When a sheet of GaAlO3 (R3m) (2 layers) is calculated with rev-vdW-DF2, the energy of cleavage is 0.91 J/m^2.
When a two-dimensional crystal of MoSTe (No. 160) (4 layers) is calculated with PBE+D3(BJ), the energy of cleavage is 0.85 J/m^2.